Computed values

Q: What does r2SCAN give for the neutral Se$_{As}$ defect in Sc$_{8}$As$_{3}$Te$_{3}$Se (space group R-3m, No. 166) (30-atom cell)?
A: The mean outward shift of the defect site's first shell of neighbours is 0.038 Å and the largest shift of a host atom is 0.049 Å.

Task: estimate the r2SCAN result for the neutral V$_{N}$ defect (next to 2 In and 4 Sc) in ScInN$_{2}$ (space group Pmmm, No. 47) (24-atom cell).
Answer: mean outward shift of the defect site's first shell of neighbours 0.053 Å and largest shift of a host atom 0.135 Å

Q: What does r2SCAN give for a neutral Te vacancy (3-fold site) in LaZrTe3 (space group C2/m) (30-atom cell)?
A: The mean outward shift of the defect site's first shell of neighbours is 0.063 Å and the largest shift of a host atom is 0.197 Å.

Task: estimate the r2SCAN result for the neutral V$_{Pd}$ defect in Ba$_{8}$Pd$_{3}$P (space group R-3m, No. 166) (24-atom cell).
Answer: mean outward shift of the defect site's first shell of neighbours 0.105 Å and largest shift of a host atom 0.108 Å

Task: estimate the r2SCAN result for the neutral V$_{Pd}$ defect in IrPd$_{2}$Te$_{6}$ (space group P-31m, No. 162) (27-atom cell).
Answer: mean outward shift of the defect site's first shell of neighbours 0.226 Å and largest shift of a host atom 0.229 Å

Task: estimate the r2SCAN result for the neutral V$_{Pd}$ defect in Ir$_{2}$PdSi$_{2}$ (space group P4/mbm, No. 127) (40-atom cell).
Answer: mean outward shift of the defect site's first shell of neighbours -0.038 Å and largest shift of a host atom 0.195 Å

Task: estimate the r2SCAN result for a neutral Sc vacancy in MgSc2Pd3 (space group P4/mmm) (24-atom cell).
Answer: mean outward shift of the defect site's first shell of neighbours -0.001 Å and largest shift of a host atom 0.188 Å

Task: estimate the PBEsol result for the neutral Pt$_{Mn}$ defect in MnPt$_{2}$Ni$_{5}$ (space group Pmmm, No. 47) (32-atom cell).
Answer: mean outward shift of the defect site's first shell of neighbours 0.034 Å and largest shift of a host atom 0.053 Å